Simulation summary

PBEsol run on CaLaCdCu [F-43m] finished: E_form = -0.17 eV atom⁻¹
PET-OMat-S (machine-learned potential) run on W3Rh5 [Amm2] finished: E_form = -0.22 eV atom⁻¹
PBEsol run on tetragonal ordered TaHfGe0.5Si0.5 [P4mm, tetragonal] finished: E_form = -0.29 eV atom⁻¹
LDA run on rhombohedral GaAsO3 [R3m, rhombohedral] finished: E_form = -1.71 eV atom⁻¹
PBEsol run on monoclinic Li2TlInI4 [P2/m, monoclinic] finished: E_form = -0.99 eV atom⁻¹
MACE-MPA-0 (machine-learned potential) run on tetragonal Sb2O2Te [I4/mmm, tetragonal] finished: E_form = -0.88 eV atom⁻¹
PET-OMAD-S+D3(BJ) (machine-learned potential) run on SrB2Se4 [Cccm] finished: E_form = -0.69 eV atom⁻¹
LDA run on hexagonal BaGa5 [P6/mmm, hexagonal] finished: E_form = -0.31 eV atom⁻¹
LDA run on trigonal Tl3ClBr2 [P-3m1, trigonal] finished: E_form = -1.10 eV atom⁻¹
PBEsol+D3(BJ) run on Tl3In2P3S3 [Pmm2] (remark: doubtful: it includes the strain energy of another functional's geometry) finished: E_form = -0.08 eV atom⁻¹
rVV10 run on monoclinic SnVS4 [P2/m, monoclinic] finished: E_form = -0.65 eV atom⁻¹
TM run on monoclinic GaIBr [C2/m, monoclinic] (remark: doubtful: it includes the strain energy of another functional's geometry) finished: E_form = -0.75 eV atom⁻¹
r2SCAN+rVV10 run on Sr2FeO2F2 [I4/mmm] finished: E_form = -3.10 eV atom⁻¹
PET-MAD-S 1.6 (machine-learned potential) run on monoclinic Hf2TiTe3H6 [Cm, monoclinic] finished: E_form = -0.51 eV atom⁻¹
HSE06 run on NiRu2 [P-3m1] (remark: doubtful: it includes the strain energy of another functional's geometry) finished: E_form = 0.27 eV atom⁻¹
PBEsol run on orthorhombic ordered KCl0.2I0.8 [Immm, orthorhombic] finished: E_form = -1.69 eV atom⁻¹
r2SCAN run on hexagonal CaCuAs [P6_3/mmc, hexagonal] finished: E_form = -0.95 eV atom⁻¹
r2SCAN run on monoclinic HfPt3S3Se5 [Pm, monoclinic] (remark: doubtful: it includes the strain energy of another functional's geometry) finished: E_form = -0.72 eV atom⁻¹
vdW-DF3-opt1 run on monoclinic InGa2PAs2 [Cm, monoclinic] (remark: doubtful: it includes the strain energy of another functional's geometry) finished: E_form = -0.28 eV atom⁻¹
LDA run on HfZnAl2 [P4/mmm] finished: E_form = -0.42 eV atom⁻¹
r2SCAN+D3(BJ)-ATM+SOC run on K2ScCl5 [P4/mmm] finished: E_form = -2.39 eV atom⁻¹
MACE-MPA-0 (machine-learned potential) run on Y2InBiO7 [Ama2] finished: E_form = -2.39 eV atom⁻¹
r2SCAN run on rhombohedral SrYAl3Ga [R3m, rhombohedral] finished: E_form = -0.43 eV atom⁻¹
PET-OMat-S (machine-learned potential) run on monoclinic AgSn2Bi3 [Cc, monoclinic] finished: E_form = 0.15 eV atom⁻¹
PBEsol+D3(BJ) run on monoclinic Ag2HgSiSTe3 [Cm, monoclinic] finished: E_form = -0.08 eV atom⁻¹
SevenNet-l3i5 (machine-learned potential) run on rhombohedral Nb2RuMo4 [R3m, rhombohedral] finished: E_form = -0.10 eV atom⁻¹
r2SCAN run on cubic ZrAuGa [F-43m, cubic] finished: E_form = -0.65 eV atom⁻¹
LDA run on CaAg5In [I-4m2] finished: E_form = -0.21 eV atom⁻¹
WC run on cubic SrPt4Ag [F-43m, cubic] (remark: doubtful: it includes the strain energy of another functional's geometry) finished: E_form = -0.44 eV atom⁻¹
r2SCAN run on ZrTi2PdO [I4/mcm] finished: E_form = -1.45 eV atom⁻¹
LAK run on AuAg2Zn [I-4m2] finished: E_form = -0.06 eV atom⁻¹
r2SCAN+rVV10 run on tetragonal ordered Mg0.4Cd0.4Zn0.2Se [I-4m2, tetragonal] (remark: doubtful: it includes the strain energy of another functional's geometry) finished: E_form = -1.02 eV atom⁻¹